{"compound": "MoSeTe", "space_group": "P6_3mc", "system": "free-standing 2D crystal, 2-layer", "method": "LDA", "average electron effective mass [m₀]": 0.60}